Calculated properties

Compound; System; Functional; Wiberg index of the scissile Sc–O bond to the leaving group; IAO net charge q(Sc) of the central atom [e]; IAO charge q(O) of the leaving atom [e]
third transition state (TS3) on the pathway in which HF2⁻ attacks Sc(OH)F(H2O)-OSc(OH)2(H2O) (a cluster representing Sc2O3) in water and cleaves its Sc–O bond; "3 further explicit waters, etchant at 1 mol/L, a path on which the metal first binds the new group; at this point: 2 H transfers"; ωB97M-V/SMD//B3LYP-D4; 0.24; 1.42; -0.74